First-principles data

Q: What does AMSET without the carriers' screening of phonons (r2SCAN's bands fitted to HSE06's, with spin-orbit coupling) give for tetragonal RbInTe₂ in I4/mcm, No. 140?
A: The relative contribution of polar optical phonons to electron scattering in the pure crystal at 600 K is 99 %, the n-type power factor anisotropy at 600 K (AMSET, best-axis peak over worst-axis value at the same doping) is 2.4, the AMSET-calculated best-axis power factor (PF) at 600 K, maximized over electron concentration is 13.0 μW/(cm K²), the n-type electrical conductivity from AMSET at a carrier density of 10¹⁹ cm⁻³ and T = 600 K is 46 S/cm and the electron mobility at n = 10¹⁹ cm⁻³ and 600 K (AMSET) is 29 cm²/(V s).

Q: What does r2SCAN meta-GGA give for cubic Ti₆ZnSn in Pm3̄, No. 200?
A: The B_0 is 112 GPa.

Task: estimate the r2SCAN meta-GGA result for tetragonal Ce₂Ni₃ZnSi₄ in P4̄m2, No. 115.
Answer: density ρ 6.63 g/cm³, decomposition energy ΔE_d (compound minus competing phases) 22 meV per atom, crystal binding energy relative to isolated atoms 4.94 eV/atom and density of states at the Fermi level 0.70 per eV per atom

Task: estimate the r2SCANh result for GaTiTaO6 in P42nm (remark: without LO-TO splitting).
Answer: top zone-centre optical mode 865 cm^-1

Task: estimate the DFT (PBEsol) result for monoclinic Ta₅W₁₁ in Pm, No. 6.
Answer: net magnetic moment μ 0.00 μB per atom

Task: estimate the r2SCAN meta-GGA result for YTiN2 in R-3m.
Answer: net magnetic moment μ 0.00 μB per atom

Q: What does r2SCAN with the coupling to phonons give for NdAuGa3 in I4mm?
A: The γ (r2SCAN) is 3.61 mJ/(mol K²).

Q: What does HSE06 hybrid DFT give for kappa-Zr₉Mo₄O₃?
A: The average volume per atom is 17.0 Å³ per atom.

Task: estimate the r2SCAN+rVV10 result for WC-type HfS.
Answer: shear elastic modulus 104 GPa and Young's modulus 257 GPa

Task: estimate the r2SCAN meta-GGA result for the (202̄1) facet of hexagonal Ni₃InGa₂ in P6/mmm, No. 191 (no spin).
Answer: surface formation energy 1.56 J m⁻²

Task: estimate the r2SCAN meta-GGA result for monoclinic Li₆Mg₃Ga in P2₁/m, No. 11.
Answer: formation energy per atom -0.10 eV/atom

Q: What does r2SCAN meta-GGA give for 6H-SiC in P63mc?
A: The lattice thermal conductivity along the most conductive direction at 300 K (BTE, r2SCAN) is 420.91 W/m-K and the r2SCAN gain in phonon thermal conductivity at 300 K with all elements monoisotopic is 12.8 %.

Task: estimate the phonons at Γ and the response to a field (r2SCAN) result for tetragonal ordered Mg₀.₂Zn₀.₈Se in I4̄, No. 82 (temperature: 600, bands: hse06, carriers: electrons, doping: 19).
Answer: static dielectric constant used in AMSET 8.9 and effective polar optical phonon energy ħω_po 32 meV

Q: What does r2SCAN+rVV10 give for InTeCl in P21/c?
A: The density ρ is 4.98 g/cm³, the decomposition energy ΔE_d (compound minus competing phases) is 1 meV per atom and the crystal binding energy relative to isolated atoms is 3.04 eV/atom.

Task: estimate the AMSET without the carriers' screening of phonons (r2SCAN's bands fitted to HSE06's, with spin-orbit coupling) result for tetragonal AgMg₂AlSe₄ in I4̄2m, No. 121.
Answer: electron mobility at 600 K (AMSET) 85 cm²/(V s), maximum n-type power factor at 600 K (AMSET) 3.7 μW/(cm K²), n-type Seebeck coefficient S (10¹⁹ cm⁻³, 600 K, AMSET) -187 uV/K, maximum figure of merit zT under electron doping at 600 K using an assumed lattice thermal conductivity 0.19, AMSET-calculated n-type mobility at 600 K along the axis with the second-highest mobility 83 cm²/(V s) and 1/τ_POP (electrons, pure crystal, 600 K) 95.5 per ps

Q: What does r2SCAN meta-GGA give for orthorhombic PtSnTe in Pca2₁, No. 29?
A: The formation energy per atom is -0.56 eV/atom.

Task: estimate the G₀W₀@r2SCAN (with r2SCAN's spin-orbit coupling added) result for trigonal CaZn₂P₂ in P3̄m1, No. 164.
Answer: calculated G0W0+SOC direct band gap 2.05 eV and calculated difference between the direct and fundamental band gaps (G0W0+SOC) 0.31 eV

Task: estimate the HSE06+D3 result for rhombohedral Te₄O₉ in R3̄, No. 148.
Answer: formation energy per atom -0.97 eV/atom

Q: What does r2SCAN+rVV10 give for rhombohedral ordered Mg₀.₈Zn₀.₂Se in R3m, No. 160?
A: The lattice thermal conductivity along the most conductive direction at 300 K (BTE, r2SCAN) is 15.03 W/m-K.

Task: estimate the r2SCAN meta-GGA result for the (02-21) surface of La2MgGeO6 in R-3.
Answer: surface formation energy 1.45 J m⁻²

Task: estimate the r2SCANh result for tetragonal Zn₂SiS₄ in I4̄, No. 82.
Answer: ε_inf 5.12, lowest optical phonon frequency at Γ 103 cm^-1 and max. Gamma-point phonon frequency (incl. LO/TO splitting) 566 cm^-1

Q: What does r2SCAN+rVV10 give for defect chalcopyrite HgGa2Te4 in I-4?
A: The formation energy per atom is -0.35 eV/atom.

Q: What does isotropic Eliashberg theory in r2SCAN give for cubic Pt₇In in Fm3̄m, No. 225?
A: The superconducting transition temperature from isotropic Eliashberg theory is 0.5 K.

Task: estimate the r2SCAN+rVV10 result for orthorhombic Li₅AsS₄Br₂ in Amm2, No. 38.
Answer: formation energy per atom -1.20 eV/atom